Cu4Hg2SnGeS8 [No. 38] was studied in r2SCAN meta-GGA, where its enthalpy of formation equals -0.38 eV per atom.
Within HSE06 hybrid DFT, SnGeTe3 [No. 162] (remark: doubtful: it includes the strain energy of another functional's geometry) is found to have an enthalpy of formation of -0.15 eV per atom.
Within optPBE-vdW, KLuO2 [No. 194] (remark: doubtful: it includes the strain energy of another functional's geometry) is found to have an enthalpy of formation of -3.00 eV per atom.
Within DFT (PBEsol), Zr2Ni2Au [No. 127] is found to have an enthalpy of formation of -0.59 eV per atom.
A 2D form of TeAsCl [No. 186] (1 layer) was studied in DFT-LDA (remark: doubtful: it includes the strain energy of another functional's geometry), where its enthalpy of formation equals -0.35 eV per atom.
Within TM, Sc3Cu2Ga9 [No. 71] (remark: doubtful: it includes the strain energy of another functional's geometry) is found to have an enthalpy of formation of -0.48 eV per atom.
Within r2SCAN+SOC, TaMo6 [R-3] (remark: doubtful: it includes the strain energy of another functional's geometry) is found to have an enthalpy of formation of -0.06 eV per atom.
Y4CoIrPd [No. 10] was studied in vdW-DF-C09 (remark: doubtful: it includes the strain energy of another functional's geometry), where its enthalpy of formation equals -0.56 eV per atom.
In experiments on Li2O (Fm-3m), the formation enthalpy is -596 kJ/mol (298 K). Within MACE-MPA-0 (machine-learned potential), Li2O [P42/mnm] is found to have an enthalpy of formation of -1.86 eV per atom.
VFeGa [No. 107] was studied in MACE-MPA-0 (machine-learned potential), where its enthalpy of formation equals -0.22 eV per atom.
Within N12, Tl2Cu2HfS4 [C2/m] (remark: doubtful: it includes the strain energy of another functional's geometry) is found to have an enthalpy of formation of -0.70 eV per atom.
In experiments on Sr3Al2O6 (Pa-3), the formation enthalpy is -3544.7 kJ/mol, or -3.3398 eV/atom (298 K). Within HSE06 hybrid DFT, Sr3Al2O6 [I4/mmm] is found to have an enthalpy of formation of -2.98 eV per atom.
Within HSE06 hybrid DFT, Ta4NbC4 [No. 87] (remark: doubtful: it includes the strain energy of another functional's geometry) is found to have an enthalpy of formation of -0.77 eV per atom.
Within DFT (PBEsol), MoIr3 [P63/mmc] is found to have an enthalpy of formation of -0.35 eV per atom.
HfTaSi [No. 139] was studied in MACE-MPA-0 (machine-learned potential), where its enthalpy of formation equals -0.64 eV per atom.
KAlTe2 [No. 15] was studied in PET-OMAD-S (machine-learned potential), where its enthalpy of formation equals -0.74 eV per atom.
A sheet of Si2Se [Cmcm] (1 layer) was studied in HSE06 hybrid DFT (remark: doubtful: it includes the strain energy of another functional's geometry), where its enthalpy of formation equals -0.20 eV per atom.
Within HSE06 hybrid DFT, Mo2CrRuN4 [P3m1] (remark: doubtful: it includes the strain energy of another functional's geometry) is found to have an enthalpy of formation of 0.02 eV per atom.
Within HSE06 hybrid DFT, RuNi3Al4 [No. 123] (remark: doubtful: it includes the strain energy of another functional's geometry) is found to have an enthalpy of formation of -0.78 eV per atom.
Within rev-vdW-DF2, Zr5TaRu8AlGa [P2/m] (remark: doubtful: it includes the strain energy of another functional's geometry) is found to have an enthalpy of formation of -0.64 eV per atom.
Ti4AlN3 MAX phase was studied in SCAN+rVV10, where its enthalpy of formation equals -1.73 eV per atom.
BaOsF6 [No. 166] was studied in SevenNet-l3i5+D3(BJ) (machine-learned potential), where its enthalpy of formation equals -2.63 eV per atom.
Co5Te6 [R-3] was studied in TM (remark: doubtful: it includes the strain energy of another functional's geometry), where its enthalpy of formation equals -0.19 eV per atom.
Mg2GeO4 [No. 36] was studied in DFT (PBEsol), where its enthalpy of formation equals -2.36 eV per atom.